Q: What does r2SCAN+rVV10 give for Au3La2As3 (space group P6_3/mcm)?
A: The electrons per atom (filled shells, La 5d) is 2.0, the band centre from the Fermi level (filled shells, La 5d) is -3.55 eV, the electrons per atom (filled shells, La 4f) is 0.2, the band centre from the Fermi level (filled shells, La 4f) is -2.39 eV, the electrons per atom (filled shells, Au 5d) is 9.6 and the band centre from the Fermi level (filled shells, Au 5d) is -5.24 eV.

Task: estimate the r²SCAN result for BaSrMgAl (space group F-43m).
Answer: electrons per atom (filled shells, Ba 5p) 6.0, band centre from the Fermi level (filled shells, Ba 5p) -13.76 eV, electrons per atom (filled shells, Al 3p) 3.3 and band centre from the Fermi level (filled shells, Al 3p) -0.81 eV

Q: What does r2SCAN+rVV10 give for C8H9CuF8N4Sb (space group P4/nmm)?
A: The electrons per atom (filled shells, F 2p) is 5.6 and the band centre from the valence band top (filled shells, F 2p) is -4.47 eV.

Task: estimate the r²SCAN result for La7Ca (space group Fm-3m).
Answer: electrons per atom (filled shells, La 5d) 2.4, band centre from the Fermi level (filled shells, La 5d) -0.82 eV, electrons per atom (filled shells, La 4f) 0.1 and band centre from the Fermi level (filled shells, La 4f) -0.52 eV

Task: estimate the r²SCAN result for Ni6Si2B (space group P-62m).
Answer: electrons per atom (filled shells, Ni 3d) 8.9, band centre from the Fermi level (filled shells, Ni 3d) -2.21 eV, electrons per atom (filled shells, Si 3p) 3.1, band centre from the Fermi level (filled shells, Si 3p) -4.96 eV, electrons per atom (filled shells, B 2p) 2.8 and band centre from the Fermi level (filled shells, B 2p) -4.69 eV

Task: estimate the r2SCAN+U result for Ga2NiO4 (space group Imma).
Answer: electrons per atom (filled shells, O 2p) 5.0 and band centre from the valence band top (filled shells, O 2p) -3.17 eV

Q: What does r²SCAN give for AcGeF7 (space group P2_1/m)?
A: The electrons per atom (filled shells, Ac 6d) is 0.8, the band centre from the valence band top (filled shells, Ac 6d) is -2.05 eV, the electrons per atom (filled shells, Ac 5f) is 0.3, the band centre from the valence band top (filled shells, Ac 5f) is -1.45 eV, the electrons per atom (filled shells, Ge 4s) is 0.5 and the band centre from the valence band top (filled shells, Ge 4s) is -6.43 eV.

Q: What does r²SCAN give for Al2Pd2Rh (space group Cmmm)?
A: The electrons per atom (filled shells, Rh 4d) is 8.5, the band centre from the Fermi level (filled shells, Rh 4d) is -3.34 eV, the electrons per atom (filled shells, Pd 4d) is 9.4, the band centre from the Fermi level (filled shells, Pd 4d) is -3.33 eV, the electrons per atom (filled shells, Al 3p) is 2.1 and the band centre from the Fermi level (filled shells, Al 3p) is -4.44 eV.

Task: estimate the r²SCAN result for Pa3WN7 (space group C2221).
Answer: electrons per atom (filled shells, Pa 6d) 1.8, band centre from the valence band top (filled shells, Pa 6d) -3.39 eV, electrons per atom (filled shells, Pa 5f) 1.6, band centre from the valence band top (filled shells, Pa 5f) -1.75 eV, electrons per atom (filled shells, W 5d) 3.3 and band centre from the valence band top (filled shells, W 5d) -4.12 eV

Q: What does r²SCAN give for Sc2CoSn2 (space group Ibam)?
A: The electrons per atom (filled shells, Sc 3d) is 1.8, the band centre from the Fermi level (filled shells, Sc 3d) is -1.71 eV, the electrons per atom (filled shells, Co 3d) is 7.9, the band centre from the Fermi level (filled shells, Co 3d) is -1.96 eV, the electrons per atom (filled shells, Sn 5s) is 1.5 and the band centre from the Fermi level (filled shells, Sn 5s) is -7.60 eV.

Q: What does r2SCAN+U give for trirutile-type MnSb2O6?
A: The electrons per atom (filled shells, O 2p) is 5.1 and the band centre from the valence band top (filled shells, O 2p) is -4.34 eV.

Q: What does r²SCAN give for double perovskite TaGaCa2O6?
A: The electrons per atom (filled shells, O 2p) is 5.1 and the band centre from the valence band top (filled shells, O 2p) is -1.75 eV.